Computed values

According to r2SCAN+rVV10, the reaction Y-O + H2O → Y-OH + H-O of one molecule with one Y-O bond in amorphous Y2O3 (at one 2.32 Å bond picked for a low transition state, with the attacked Y bonded to 6 O, and the leaving O to 3 Y at angles of 96° and 131° to the bond, in the product) (remark: a learned potential made the glass; other bonds change too; the molecule falls apart with no barrier) has an Y···O separation of the attacked centre and the leaving atom of 3.42 Å, a r(Y_attacked–O_molecule) of 2.40 Å, a d(O_molecule–H_transferred) of 1.47 Å and a distance d(O–H) between the leaving and transferred atoms of 1.02 Å.